Calculated properties

crystal & symmetry & case & method & remark & result \\
\hline
chlorine-modified monoclinic HfO$_2$($\bar{1}$11) (formerly bare, O substituted by 2 Cl, 1.5 per nm²) & - & recoil ejection of HfCl from the surface, kick along the outward normal to the group HfCl as a whole with ligands that it shared with its neighbours, which has 6 Hf-O, 1 Hf-Cl and 1 Cl-Hf bonds to the surface and whose Hf lies 2.49 Å below the highest atom, 1.31 nm² cell at 0 K, one trajectory after a recoil of 24.13 eV, the departing fragment being the kicked atoms with any ligands that hung on them, less any that have broken away & r2SCAN molecular dynamics & - & E$_⊥$ of the departing fragment at 96.6 fs 8.04 eV; E$_⊥$ of the departing fragment at 115.99 fs 5.77 eV; E$_⊥$ of the departing fragment at 138.43 fs 5.24 eV; E$_⊥$ of the departing fragment at 164.83 fs 4.18 eV; E$_⊥$ of the departing fragment at 191.07 fs 3.39 eV; E$_⊥$ of the departing fragment at 219.35 fs 3.50 eV \\
Cu$_3$Al & Pmmn & pair made of an Al monovacancy and a C interstitial defect, with the a axis shorter than b & RPBE & not checked against measurements; a lower pair with a displaced host atom isn't counted; only metastable, as the same atoms are lower as a pair & defect formation energy relative to the lowest-energy C site at the Cu-rich limit where a native defect becomes spontaneous 1.16 eV; defect formation energy relative to the lowest-energy C site at the Al-rich limit where a native defect becomes spontaneous 1.64 eV; formation energy above that of the most favorable C site, for chemical potentials at the middle of their allowed range 1.40 eV \\
Ti at the Σ9 (114)[1$\bar{1}$0] symmetric tilt grain boundary in fcc Ir & - & 0.8 solute atoms per nm² & RPBE & the same calculation in r2SCAN missed its lab check; a lower structure may exist & E$_{seg}$ at the most stable site (reference: most stable site in bulk Ir, negative = bound) -0.42 eV \\
baddeleyite (zirconia) & - & pair made of Si substituting for Zr and Cl substituting for O, charge 0, spin 1/2, on the O site with 3 Zr at a mean 2.09 Å, about C1 symmetry, nucleus: Si with 5 O at 1.72 to 1.86 Å and 1 Cl at 2.35 Å, part of the defect, 4.67 Å from the atom with the most spin & HSE06 & this charge is never the stable one; the isotropic part lacks core polarization & isotropic part of the ²⁹Si hyperfine tensor -0.16 MHz; anisotropic ²⁹Si hyperfine constant b (A∥ = a + 2b) -0.07 MHz \\
Al(CH$_3$)Cl* → AlCl* + CH$_3$* on the Al/Cu-terminated η2-CuAl(001) surface, indexed with b < c < a & - & - & rev-vdW-DF2 & this method puts whole depositions too far uphill & ΔE$_{rxn}$ (species adsorbed separately) 0.07 eV \\
amorphous In-Ga-O with In:Ga = 1:5 & - & O atom (neighbours Ga at 1.86 Å (which has 4 O), Ga at 1.91 Å (5 O), In at 2.14 Å (6 O); 3.73 Å from the defect) at an O vacancy (charge +2; the missing O was bonded to 1 In and 2 Ga; nearest metals Ga at 2.5 Å, In at 2.7 Å, In at 3.4 Å, Ga at 3.6 Å and Ga at 3.7 Å) & LAK ΔSCF on r2SCAN geometries & not checked against measurements; a learned potential made the glass; includes a lasting rearrangement of the glass; without the cell's charged background, about 0.2 eV higher per unit of positive charge & E$_B$(O 1s) − ⟨E$_B$(O 1s, defect-free film)⟩ -0.42 eV \\
substitutional nitrogen (N_O) near the interface in an amorphous HfO$_2$-on-InGaZn$_4$O$_7$ stack, both layers amorphous & - & 6.5 Å into the amorphous InGaZn4O7 from interface 2, at a site bonded to 1 Ga + 1 In + 2 Zn & HSE06 & one site in one model; includes a wider rearrangement of the stack; not converged with the cell's size; an unsure charge correction; this method missed its lab check & effective correlation energy U_eff at charge state +4 -0.77 eV; effective correlation energy U_eff at charge state +3 0.01 eV; effective correlation energy U_eff at charge state +2 0.26 eV \\
acetylacetone (enol) adsorbed on Ge(100)-(2×1), with one SH and one H on each dimer, and every SH on the same side of the row & - & coverage 0.78 per nm², intact & HSE06-D3//r2SCAN+rVV10 & not checked against measurements & adsorption energy, negative when adsorption is favourable -0.60 eV \\
a-InGaZnO$_4$ slab with a surface OH concentration of 6.9 per nm² & - & reaction O-ZnCl* + H2O → O-Zn(OH)* + HCl (co-reactant's ligand exchange; following O-H* + ZnCl2 → O-ZnCl* + HCl; the grafted Zn is bonded to one O and one OH of the surface), 1.16 nm² cell & r2SCAN+rVV10 & this method missed its lab check on barriers; a lower path may exist; no saddle was found; one patch of a glass that a learned potential made & intrinsic activation energy (adsorbed state to transition state) 2.49 eV \\
amorphous-phase Ru$_{65}$Ti$_{35}$ & - & melt-quenched, atoms at rest & PBEsol + Kubo-Greenwood & the same calculation in r2SCAN missed its lab check on glasses; one sample is partly crystalline; a learned potential made the glass & electrical resistivity in the T → 0 limit 128 μΩ-cm \\
4H-SiC & P63mc & B on C's site next to a vacancy of Si, on the hexagonal site of Si and the quasi-cubic site of C, net spin 1 μB at charge +2 and 0 μB at charge +1, in a metastable form at charge +1 & r2SCAN & it has rearranged away from the named sites; a lower state was found; one charge is never the lowest (negative U); the same atoms are lower as another defect; such values missed their lab check & energy released on relaxing charge state +2 from the equilibrium geometry of charge state +1 to its own 0.27 eV; Huang–Rhys factor for lattice relaxation after the charge-state change +1 → +2, evaluated in charge state +2 4.4; effective phonon energy at charge +2, +2/+1 configuration coordinate 49 meV; energy released on relaxing charge state +1 from the equilibrium geometry of charge state +2 to its own 0.29 eV; Huang–Rhys factor for lattice relaxation after the charge-state change +2 → +1, evaluated in charge state +1 4.6; effective phonon energy at charge +1, +2/+1 configuration coordinate 52 meV \\
B-doped InAs (F-43m, 2.8×10²⁰ cm⁻³, 1.56% of In sites substituted) & - & periodic array of neutral dopants, at the undoped r2SCAN+rVV10 lattice, no spin-orbit coupling & r2SCAN & not checked against measurements & doping-induced valence band edge shift (aligned at the host cores) -0.003 eV; band-unfolding weight of the VBM state 98 %; B character at the top of the valence band 0.1 %; E$_C$(doped) − E$_C$(undoped) with the host cores aligned -0.065 eV; unfolded weight at the conduction band edge E$_c$ 97 %; boron character of the conduction band edge 1.2 % \\
GaN(10-10), with one NH2 on each top Ga and one H on each top N & - & band of the Ga-N stretch of NH2 bonded to Ga (4 modes per cell) at the reacting site before the step N-H* + HfCl4 → N-HfCl3* + HCl, 1.0 nm² cell & PBEsol & not checked against measurements; rough, from few k-points & integrated IR absorption intensity per cell, summed over both in-plane polarisations 260 km/mol \\
SiO$_2$(101) (α-cristobalite, 4.9 single silanols/nm²) & - & band of the Se-H stretch of SeH bonded to Hf (one mode per cell) at the reacting site after the step O-HfCl3* + H2Se → O-HfCl2(SeH)* + HCl (earlier: HfCl4 binds at O-H and loses Cl as HCl), 1.6 nm² cell & rev-vdW-DF2 & the product may have lower forms & mean length of the bonds involved in the stretch 1.487 angstrom \\
monolayer WSe$_2$ capped with amorphous HfO$_2$ & - & W atom (bonded to 5 Se at 2.47 to 2.52 Å; 2.9 Å from the defect's centre; 3.0 Å into the monolayer WSe2 from the other interface) at a Se vacancy with added 2 F (charge -1; spin moment 1 μB; 1.3 Å into the monolayer WSe2 from the interface) in a stack & r2SCAN ΔSCF on HSE06+D3(BJ) geometries & atoms' shifts narrowly missed their lab check; one small model of the interface; the mean of any spin-split line & W 4f binding energy shift with respect to the same atom without the defect -0.50 eV \\
GaN:Zr (P63mc, [Zr] = 1.2×10²¹ cm⁻³, 2.78% of Ga sites) & - & periodic array of neutral dopants, at the undoped r2SCAN lattice, no spin-orbit coupling & r2SCAN & the same calculation in HSE06 missed its lab check & Fermi energy E$_F$ above the valence-band maximum (VBM) 3.686 eV; doping-induced increase in optical bandgap 1.548 eV; electron optical effective mass 0.481 m₀; Drude plasma frequency 1.87 eV \\
protonolysis reaction Al(CH$_3$)F$_2$(g) + HF(g) → AlF$_3$(g) + CH$_4$(g) & - & - & ωB97M-V//ωB97X-D3(BJ) & - & ΔH$_{rxn}$ at 298 K -158.0 kJ mol⁻¹; ΔG$_r$ at 1 bar and 100 °C -151.0 kJ mol⁻¹; ΔG$_r$ at 1 bar and 200 °C -149.1 kJ mol⁻¹; ΔG$_r$ at 1 bar and 300 °C -147.1 kJ mol⁻¹; ΔG$_r$ at 1 bar and 400 °C -144.9 kJ mol⁻¹ \\
beta-Si$_3$N$_4$ (0001) (clean surface) & - & N atom (bonded to 2 C and Si, and to Si of the surface; one of 2 alike) of intact adsorbed SiMe2(NMe2)2, coverage 0.67 per nm² & r2SCAN ΔSCF on r2SCAN+rVV10 geometries & not checked against measurements; the surface is metastable, as it has a lower form; at best metastable, as a reacted form is lower & nitrogen 1s core-level shift (CLS) vs. the N atom with 2 C and one Si as nearest neighbours in the free SiMe2(NMe2)2 molecule 2.10 eV; N 1s core-level shift in the initial-state approximation, referenced to N bonded to 2 C and Si in gaseous Me2Si(NMe2)2 3.66 eV; final-state effect on the nitrogen 1s binding energy shift measured from N with 2 C and one Si as bonded neighbours in Me2Si(NMe2)2 vapour -1.56 eV \\
AlH(CH$_3$) adsorbed on the mixed aluminum/scandium-terminated (111) face of Al$_3$Sc already covered with 8.6 CH$_3$ species per square nanometer & - & 1.16 nm² cell & rev-vdW-DF2 & this method missed its lab check on clean surfaces; the layer rearranges into a higher form than its reference, and a lower one may exist; an adsorbed state may be short-lived & ΔE$_{ads}$ relative to the clean surface (positive = weaker adsorption) 1.56 eV \\
MgO (magnesium oxide) & - & pair made of Ti substituting for Mg and Sc substituting for Mg, charge 0, spin 3/2, about C2v symmetry, nucleus: Ti with 6 O at 2.17 to 2.23 Å, part of the defect and with the most spin & HSE06 & not checked against measurements; the sign means little, as η is near 1 & quadrupole coupling constant eQV_zz/h for titanium-47 -18.2 MHz; asymmetry parameter of the electric-field-gradient (EFG) tensor 0.95 \\
hydroxylated α-Al$_2$O$_3$(0001) with a bridging OH density of 15.3 nm⁻² & - & band of the Al-O stretch of OH bonded to two Al (one mode per cell) at the reacting site after the step O-H* + RuCp2 → O-Ru(C5H5)* + CpH, 1.4 nm² cell & r2SCAN+rVV10 & the product may have lower forms & mean length of the bonds involved in the stretch 1.826 angstrom; Cartesian interatomic force constant along the bond 9.8 eV/Å² \\
a single Ge adatom on Pt(100) & - & - & PBEsol & not checked against measurements & adatom adsorption energy, E$_{ads}$ = E(slab+atom) − E(slab) − E(atom) -6.690 eV \\
aqueous cleavage of the Sn-O bond of Sn(OH)3-OIn(OH)2(H2O) (a cluster model of an oxide of In, Ga, Zn or Sn, such as IGZO or ITO) by F⁻ & - & 3 further explicit waters, etchant at 1 mol/L, a path on which the metal first binds the new group & PBE0-D3(BJ)/SMD//B3LYP-D4 & this method missed its lab check; the change with temperature is unreliable; the metal has fewer neighbors than in many solids, so may react far more easily than its film; the metal may hold too few waters; ωB97M-V's barriers on metals are below measured ones; forms with a further bridge, which can be much lower, were left out & per-bond log10 TST rate (rate in s⁻¹) for 1 M etchant at T = 80 °C 6.0 \\
bixbyite indium oxide & Ia$\bar{3}$ & P substituting for O, charge +2, spin 1/2, about C1 symmetry, nucleus: O with 4 In at 2.13 to 2.24 Å, 3.55 Å from the atom with the most spin & r2SCAN on HSE06 geometries & this charge is never the stable one; in a test radical the isotropic part was over 25% off the all-electron value & isotropic part of the ¹⁷O hyperfine tensor -11.4 MHz; ¹⁷O dipolar hyperfine coupling T (A∥ = a$_{iso}$ + 2T) -5.60 MHz \\